MoSe2 [P63/mmc], Bi substituting for Mo, under -3% of biaxial strain in the (0001) plane, 1 in 8 / vdW-DF-C09 (remark: doubtful) / net spin moment of the cell 0.001 μB / largest spin moment on one atom 0.000 μB
LiNbO3-type zinc metatitanate [R3c], gold incorporated on the zinc sublattice, 1/8 substitution / PBEsol / net spin moment of the cell 1 μB / largest spin moment on one atom 0.456 μB
manganese chromite [I4$_1$md], tin incorporated on the chromium sublattice, 1/8 substitution / LDA (remark: doubtful: the moment doesn't fit the electron count, so bands are partly filled on this k-mesh) / net spin moment of the cell 3.005 μB / largest spin moment on one atom 4.069 μB
vacancy-ordered double perovskite rubidium hexachloroplatinate, selenium incorporated on the chlorine sublattice, 4.17% Se doping / PBE / net spin moment of the cell 1 μB / largest spin moment on one atom 0.872 μB
ordered In$_{0.5}$Ga$_{0.5}$Se [P-3m1], lead incorporated on the indium sublattice, 12.5% Pb doping, -1.2% biaxial strain in the (0001) plane / optB86b-vdW (remark: doubtful: the moment doesn't fit the electron count, so bands are partly filled on this k-mesh) / net spin moment of the cell 0.649 μB / largest spin moment on one atom 0.121 μB
rutile zinc fluoride [P4$_2$/mnm], silver incorporated on the zinc sublattice, 25% Ag doping, +1.6% biaxial strain in the (001) plane / PBE / net spin moment of the cell 1 μB / largest spin moment on one atom 0.529 μB
scandium chloride, tellurium incorporated on the chlorine sublattice in a sheet, 1/24 substitution / r2SCAN+D3(BJ) / net spin moment of the cell 1 μB / largest spin moment on one atom 0.506 μB
MnZnAl$_4$Te$_8$ [P1], neutral aluminum vacancy defect (site 2 of 2), 28 atoms/cell / r2SCAN / net spin moment of the cell 7 μB / largest spin moment on one atom 4.102 μB